{"compound": "pristine NiSi(010) in the Pnma setting with b as the smallest lattice parameter", "system": "surface Si atom (bonded to 4 Ni and Si, and to F of the adsorbate; 0.1 Å above the adsorbate-free surface's top heavy atom) beside adsorbed atomic F, adsorbed at a surface density of 0.89 × 10¹⁴ per cm²", "method": "r2SCAN+rVV10", "remark": "the thin slab distorts; the surface is metastable, as it has a lower form", "shortest Si–Ni bond length [Å]": 2.26, "maximum Si–Ni bond length [Å]": 2.44, "Si–Si bond length [Å]": 2.48, "Si–F bond length to the adsorbate [Å]": 1.61}